First-principles data

compound & symmetry & method & mean plasma frequency [eV] \\
\hline
orthorhombic YPt2 & Cmcm & r²SCAN, from the Fermi surface & 4.98 \\
tetragonal Ca3Tl2Pb7H4 & P4/mmm & r²SCAN+rVV10, from the Fermi surface & 4.87 \\
hexagonal YHg2 & P6/mmm & r²SCAN+rVV10, from the Fermi surface & 5.33 \\
rhombohedral CsPt3Pb3 & R-3m & r²SCAN, from the Fermi surface & 3.70 \\
rhombohedral Nb3WS8 & R3m & r²SCAN, from the Fermi surface & 2.60 \\
hexagonal Rb2PdPb6 & P-62m & r²SCAN+rVV10, from the Fermi surface & 2.97 \\
tetragonal LaRh2Ga2 & P4/nmm & r²SCAN+rVV10, from the Fermi surface & 3.78 \\
tetragonal Sr3Ca2Ge3 & I4cm & r²SCAN, from the Fermi surface & 1.21 \\
Y2OsSi2 & C2/m & r²SCAN, from the Fermi surface & 2.05 \\
BaThIr2N2 & P-4m2 & r²SCAN, from the Fermi surface & 4.43 \\
tetragonal Li4ZnAl3 & P-4m2 & r²SCAN, from the Fermi surface & 5.52 \\
monoclinic La4Ac2B2N7 & C2/m & r²SCAN+rVV10, from the Fermi surface & 1.40 \\